{"compound": "amorphous InGaZnO4 with a low mass density of 5.53 g cm⁻³", "system": "O atom (bonded to 3 In and 1 Ga; 3.66 Å from the defect) at interstitial H (charge +1; as a hydroxyl; nearest metals In at 2.6 Å, In at 2.6 Å, In at 2.7 Å, Ga at 2.8 Å and Ga at 2.8 Å)", "method": "LAK on r2SCAN geometries", "remark": "such values missed their lab check; a learned potential made the glass; includes a lasting rearrangement of the glass", "quadrupole coupling C_Q of ¹⁷O [MHz]": -1.61}
{"compound": "amorphous indium gallium zinc oxide with an atomic ratio of In:Ga:Zn = 1:4:1", "system": "O atom (bonded to 1 In and 2 Ga; to 1 In and 3 Ga without the defect; 2.73 Å from the defect) at an O vacancy holding one H (charge +1; as H on metal; the missing O was bonded to 3 Ga; nearest metals Ga at 1.8 Å, Ga at 2.3 Å, Ga at 2.8 Å, Ga at 3.0 Å and Ga at 3.1 Å)", "method": "r2SCAN", "remark": "such values missed their lab check; a learned potential made the glass", "quadrupole coupling C_Q of ¹⁷O [MHz]": 2.67, "field-gradient asymmetry η": 0.31}